Calculated properties

Task: estimate the HSE result for an unsaturated bond on a Ga atom bonded to three N atoms, close to the interface of Al2O3 on Al0.25Ga0.75N(0001) (0.9 Å into the Al0.25Ga0.75N from interface 1, the Ga face, (0001), of Al0.25Ga0.75N against Al2O3, total charge 0, reaction: Ga• + NH3 → Ga-NH2 + H) (remark: one path at one site in one model; the released atom ends up bonded, not free; not checked against measurements).
Answer: transition-state energy, ETS, with the bare neutral dangling bond and NH3 in the gas phase as the energy zero 2.38 eV and FS energy referenced to the separated reactants, neutral dangling bond and gas-phase NH3 1.98 eV

Q: What does transition-state theory on rev-vdW-DF2//r2SCAN+rVV10 give for SiCl4 adsorbed on amorphous SiO2 with a methylated surface, used as a model of SiOCH, having 2.8 Si-CH3 and 1.4 OH per square nanometer (1.45 nm² cell) (remark: not checked against measurements; one patch of a glass that a learned potential made; the slab may have a lower form)?
A: The molecular desorption activation energy from the local Arrhenius slope at 250 °C is 0.32 eV, the log10 of the rate constant for non-dissociative desorption in s⁻¹ at 150 °C is 11.9 and the log10 of the rate constant for non-dissociative desorption in s⁻¹ at 250 °C is 12.7.

Task: estimate the RPBE//rev-vdW-DF2 result for the reaction cyclo[CH(SiCl2)CHCHCHCH]* → (Cp)* + SiCl2* on Ni/Si-terminated NiSi(010) (axes b < a < c).
Answer: activation barrier relative to the adsorbed reactant 0.95 eV

Task: estimate the RPBE result for Mo self-diffusion along the coincidence interface of Mo(110) with Ti(0001) (matched at 15:14 surface cells, rotated by 0.4°, Ti strained by 1.4% and -0.6%) (remark: the same calculation in r2SCAN missed its lab check; an idealized interface; may depend on the cell's width; metastable, as the host can rebuild around the defect; the interface's composition is only metastable; not relaxed in its magnetic state).
Answer: Mo SIA migration energy along [-111] 6.27 eV and Mo SIA migration energy along [1-12] 5.85 eV